Simulation summary

## diamond cubic Si [Fd-3m, cubic], complex formed by an Au substitutional and a Sb substitutional, charge -1, spin 1/2, about Cs symmetry, nucleus: Si with 3 Si at 2.32 to 2.33 Å and 1 Au at 2.35 Å, 2.35 Å from the atom with the most spin
r2SCAN on HSE06 geometries results
remark: rough, as it's sensitive to the k-mesh; the isotropic part lacks core polarization
isotropic ²⁹Si hyperfine coupling a: 20.6 MHz
axial ²⁹Si hyperfine coupling b (A∥ = a + 2b): 0.71 MHz

## 4H-SiC, complex formed by F replacing C and vanadium replacing Si, 4H polytype, charge 0, spin 1, on the hexagonal site of Si and the quasi-cubic site of C, about Cs symmetry, nucleus: Si with 4 C at 1.85 to 1.91 Å, 3.09 Å from the atom with the most spin, mean of 2 alike
HSE06 hybrid DFT results
remark: the isotropic part lacks core polarization
isotropic ²⁹Si hyperfine coupling a: -17.8 MHz
axial ²⁹Si hyperfine coupling b (A∥ = a + 2b): -1.00 MHz

## beta-Si3N4 [P63/m, hexagonal], Rh replacing Si, charge -1, spin 1, about C1 symmetry, nucleus: Si with 4 N at 1.68 to 1.77 Å, 2.85 Å from the atom with the most spin
DD-PBE0 on HSE06 geometries results
remark: the isotropic part lacks core polarization
isotropic ²⁹Si hyperfine coupling a: 4.44 MHz
axial ²⁹Si hyperfine coupling b (A∥ = a + 2b): -0.73 MHz

## zinc-blende Si0.5Ge0.5, Se replacing Si, an ordered alloy, charge +1, spin 1/2, about Td symmetry, nucleus: Si with 4 Ge at 2.38 to 2.40 Å, 2.38 Å from the atom with the most spin, mean of 12 alike
r2SCAN on HSE06 geometries results
remark: the isotropic part lacks core polarization
isotropic ²⁹Si hyperfine coupling a: 5.44 MHz
axial ²⁹Si hyperfine coupling b (A∥ = a + 2b): 0.20 MHz